Computed values

rigid-ion Morse (force field) predicts that the (11-20) surface of wurtzite MgO (P63mc) (6.6 Å film) has a surface energy per unit area of 1.3 J/m². As measured, MgO (phase not stated) has a surface energy of 1.2 J/m² (single crystal, 77 K, approximate mean effective surface energy to initiate cleavage, pre-cracked and tested at -196 C, double-cantilever beam cleavage).
PBE+D3 gives the ZnSnO₃ (100) surface (C2/m, No. 12) (thickness t = 12.6 Å) a surface energy per unit area of 1.0 J/m².
r²SCAN predicts that the (010) surface of SrSnS2 (P21/c) (17.5 Å film) has a surface energy per unit area of 0.3 J/m².
DFT-LDA predicts that the (11-20) surface of Hg2Zn2Se2TeS (R3m) (4.3 Å film) (remark: doubtful: it includes the strain energy of another functional's geometry) has a surface energy per unit area of 0.2 J/m².
PET-OMat-S (machine-learned potential) predicts that the L10 NiPt (110) surface (P4/mmm, No. 123) (thickness t = 7.6 Å) has a surface energy per unit area of 2.1 J/m².
SevenNet-l3i5+D3(BJ) (machine-learned potential) gives the (100) surface of KAlF4 (I-4m2) (14.6 Å film) a surface energy per unit area of 0.3 J/m².
GGA-PBE gives the (100) surface of TaW (Cmmm) (9.6 Å film) (remark: doubtful: it includes the strain energy of another functional's geometry) a surface energy per unit area of 3.6 J/m².
GGA-PBE gives the WSi₃C₄ (11-20) surface (P3m1, No. 156) (thickness t = 4.7 Å) a surface energy per unit area of 2.3 J/m².
RPBE predicts that the (010) face of frohbergite (FeTe₂) (thickness t = 12.5 Å) (remark: doubtful: it includes the strain energy of another functional's geometry) has a surface energy per unit area of 0.7 J/m².
revPBE+D3(BJ) gives the BaPI (010) surface (Cc, No. 9) (thickness t = 10.2 Å) (remark: doubtful: it includes the strain energy of another functional's geometry) a surface energy per unit area of -0.3 J/m².
GGA-PBEsol gives the Pd₂SiGe (010) surface (Pmc2₁, No. 26) (thickness t = 12.3 Å) a surface energy per unit area of 1.8 J/m².
r²SCAN gives the (001) surface of CuAl4 (C2/m) (17.8 Å film) (remark: doubtful: it includes the strain energy of another functional's geometry) a surface energy per unit area of 1.0 J/m².
PET-OMat-S+D3(BJ) (machine-learned potential) predicts that the AuCuI₂ (11-20) surface (P3m1, No. 156) (thickness t = 6.7 Å) has a surface energy per unit area of 0.2 J/m².
GGA-PBEsol predicts that the (100) face of anhydrite (CaSO₄) (Cmcm, No. 63) (thickness t = 3.5 Å) has a surface energy per unit area of 0.4 J/m².
DFT-LDA predicts that the Cd₂SeTe (11-20) surface (P3m1, No. 156) (thickness t = 8.8 Å) has a surface energy per unit area of 0.3 J/m².
PET-OMat-S (machine-learned potential) gives the FeSi-type CrSi (001) surface (thickness t = 9.1 Å) a surface energy per unit area of 2.2 J/m².
GGA-PBE gives the WMoGeSi₃ (010) surface (Amm2, No. 38) (thickness t = 9.1 Å) (remark: doubtful: it includes the strain energy of another functional's geometry) a surface energy per unit area of 2.1 J/m².
WC predicts that the NbNiSi (110) surface (F-43m, No. 216) (thickness t = 6.0 Å) (remark: doubtful: it includes the strain energy of another functional's geometry) has a surface energy per unit area of 2.2 J/m².
MACE-MPA-0 (machine-learned potential) gives the (11-20) surface of Fe5Ni (R-3m) (7.8 Å film) a surface energy per unit area of 0.6 J/m².
MACE-MPA-0 (machine-learned potential) predicts that the HfZrC₂ (110) surface (P4/mmm, No. 123) (thickness t = 4.6 Å) has a surface energy per unit area of 2.0 J/m².
GGA-PBEsol gives the Hf₄CN (100) surface (Cmmm, No. 65) (thickness t = 3.8 Å) (remark: doubtful: it includes the strain energy of another functional's geometry) a surface energy per unit area of 2.7 J/m².
PET-OMat-S (machine-learned potential) gives the tetragonal WO₃ (100) surface (P4/ncc, No. 130) (thickness t = 13.1 Å) (remark: doubtful) a surface energy per unit area of 0.9 J/m².
r2SCAN+D4 predicts that the (010) surface of In2AlP2Sb (Imm2) (10.7 Å film) (remark: doubtful: it includes the strain energy of another functional's geometry) has a surface energy per unit area of 0.8 J/m².
GGA-PBEsol gives the MgCdS₂ (11-20) surface (P3m1, No. 156) (thickness t = 6.1 Å) a surface energy per unit area of 0.5 J/m².
vdW-DF-cx predicts that the TiO₂-B (100) surface (thickness t = 5.9 Å) has a surface energy per unit area of 0.6 J/m². Experimentally, TiO2 (rutile, P42/mnm) has a mean surface energy of 2.2 J/m² (anhydrous surface).
r²SCAN predicts that the B27 TiSi (010) surface (thickness t = 7.2 Å) has a surface energy per unit area of 2.0 J/m².
r²SCAN gives the wurtzite CdO (10-10) surface (P6₃mc, No. 186) (thickness t = 9.3 Å) (remark: doubtful: it includes the strain energy of another functional's geometry) a surface energy per unit area of 1.0 J/m². Measurements on CdO (Fm-3m) find a mean surface energy of 0.5 J/m² (rough surface enthalpy from heat of dissolution of powder, heat of solution calorimetry).
RPBE predicts that the Ir₂Cu (101) surface (I4/mcm, No. 140) (thickness t = 8.8 Å) (remark: doubtful: it includes the strain energy of another functional's geometry) has a surface energy per unit area of 0.7 J/m².
GGA-PBE gives the NiSi₂ (110) surface (Fm-3m, No. 225) (thickness t = 7.7 Å) a surface energy per unit area of 1.1 J/m².
RPBE gives the HgCdSe₂ (11-20) surface (P3m1, No. 156) (thickness t = 6.6 Å) (remark: doubtful: it includes the strain energy of another functional's geometry) a surface energy per unit area of 0.1 J/m².
GGA-PBEsol gives the fcc Pd (001) surface (thickness t = 3.9 Å) a surface energy per unit area of 1.9 J/m². In the lab, Pd (fcc, Fm-3m) shows a mean surface energy of 2.1 J/m².
RPBE gives the (110) face of zircon (ZrSiO₄) (thickness t = 4.7 Å) a surface energy per unit area of 1.0 J/m².